TASK gives N-decorated O vacancy near the interface of amorphous SiO2 on amorphous InGaZnO4 (interface model 2) (distance from interface 1 into the amorphous InGaZnO4: 6.6 Å) (remark: one site in one model; a metastable level in HSE06; the glass itself may hold the carrier; includes a wider rearrangement of the stack; an unsure charge correction; the same calculation in HSE06 missed its lab check) a thermodynamic charge-state transition energy (+3/+2) measured from the valence band top of amorphous InGaZnO4 of 0.96 eV.
HISS predicts that oxygen-vacancy–selenium complex near the interface of an amorphous Al2O3 film on amorphous InGaZnO4 (distance from interface 1 into the amorphous Al2O3: 0.6 Å) (remark: one site in one model; a metastable level in HSE06; the passivant doesn't stay bonded at the defect; includes a wider rearrangement of the stack; its depth differs with its charge; the same calculation in HSE06 missed its lab check) has a thermodynamic charge-state transition energy (+4/+3) measured from the valence band top of amorphous InGaZnO4 of 2.71 eV.